Calculations on Pd₃Hg (I4/mmm, #139) (with the lattice vectors of Pd₃In) with PET-OMAD-S (machine-learned potential) (remark: without LO-TO splitting) yield a top optical phonon of 200 cm-1.